{"formula": "Sc4In3N7", "sg": "C2/m", "case": "+2% uniaxial strain along [010], other dimensions held", "xc": "optB88-vdW", "CBM effective mass [m_0]": 0.91}
{"formula": "Nb3WO8", "sg": "C2/m", "case": "-1.5% biaxial strain in the (001) plane", "xc": "PBEsol", "V/N [A^3/atom]": 11.3}
{"formula": "SrInVO4", "sg": "Pnma, orthorhombic", "xc": "PBE+U", "V/N [A^3/atom]": 12.8}
{"formula": "Ta2Zr3C5", "sg": "P-6m2, hexagonal", "xc": "SevenNet-l3i5 (machine-learned potential)", "V/N [A^3/atom]": 12.9}